* β-GaS, isolated sheet, 3 layers thick: HSE06@PBE IP 6.33 eV [experiment: GaS (P63/mmc): ionisation energy 6.5 eV]
* (1 0 0)-oriented ordered Mg<sub>0.2</sub>Cd<sub>0.8</sub>S<sub>0.8</sub>Te<sub>0.2</sub> surface (I-4m2), d<sub>slab</sub> = 8.6 Å: WC IP 5.21 eV
* (1 0 1)-oriented NiGa<sub>2</sub>Se<sub>4</sub> surface (I-42m), d<sub>slab</sub> = 4.9 Å: GGA-PBE IP 5.28 eV
* (10-10)-oriented Sc<sub>2</sub>AlN<sub>3</sub> surface (P-3m1), d<sub>slab</sub> = 8.0 Å: GGA-PBEsol IP 3.93 eV
* (1 1 0)-oriented Y<sub>2</sub>Sc<sub>3</sub>N<sub>5</sub> surface (I4/mmm), d<sub>slab</sub> = 4.7 Å: vdW-DF-cx IP 2.82 eV
* (0 0 1)-oriented rock-salt CaS surface (Fm-3m), d<sub>slab</sub> = 8.5 Å: PW91 IP 4.88 eV
* KBiS2, (11-20) film, about 10 Å thick: r2SCAN meta-GGA IP 4.48 eV
* (11-20)-oriented wurtzite CdS surface, d<sub>slab</sub> = 10.5 Å: r2SCAN meta-GGA IP 6.34 eV [experiment: CdS (P63mc): ionisation energy 7.21 eV]